Bi2RhNi in P-3m1 by r2SCAN → total magnetic moment per atom 0.00 μ_B/atom
InSb at +0.5% strain by golden rule with model ε(q) on k·p from HSE with spin-orbit coupling, exact exchange interpolated by composition → base-10 logarithm of the direct electron Auger coefficient -25.41 cm⁶/s
Al2GaCu2 in P-3m1 by r2SCAN → density 5.70 g/cm3, formation energy with respect to competing phases 56 meV/atom, cohesive energy of the solid 3.70 eV per atom, Fermi-level density of states 0.25 per eV per atom
SnAcI in C2/m by r2SCAN+rVV10 → density 6.60 g/cm3, cohesive energy of the solid 4.08 eV per atom, Fermi-level density of states 0.311 per eV per atom
Na4V2O7 in C2 by HSE06 → computed band gap Eg 5.20 eV
GaP, doped with 10^19.2 cm⁻³ Mg, grown at 1000 °C with anion share 0.8 and 10^−1.5 bar of hydrogen, annealed at 375 °C by VASP (PBEsol) → common logarithm of the number of holes per cubic centimeter 19.20, acceptor ionization energy 0.0392 eV, supersaturation expressed as a chemical potential difference -0.0871 eV
Np2CoSb3 in P4mm by r2SCAN → mean atomic volume 25.6 A^3/atom
cation-initiated In4P3As-on-Ga3InAs4 heterostructure containing Se–Zn atom pairs, with the substrate under +0.5% strain by HSE06 with PBE spin-orbit shift and PBE potential alignment (remark: positive if it keeps its carrier in the second material) → valence-band offset ΔEv -0.382 eV, conduction band edge offset 0.713 eV
Ga2In2As3P as modeled by HSE with spin-orbit coupling, exact exchange interpolated by composition → min(ΔEΓX, ΔEΓL) 0.475 eV
TlBF6 in P2_1, gap: HSE06, wavelength: 589, thickness: 500 by r2SCAN with spin-orbit coupling, by independent particles and with the shift to HSE06's gap, at 589 nm → refractive index n at 589 nm with SOC (below the direct band gap) 1.58, birefringence at 589 nm (if below the direct band gap, with SOC) 0.070
PtCaGe in Pnma by r2SCAN → formation energy per atom -0.98 eV per atom
chalcopyrite MgSiP2 by r2SCAN+rVV10 → density 2.29 g/cm3, formation energy with respect to competing phases -79 meV/atom, cohesive energy of the solid 3.95 eV per atom; vs lab value: density = 2.3 g/cm³ (chalcopyrite, 298 K, X-ray)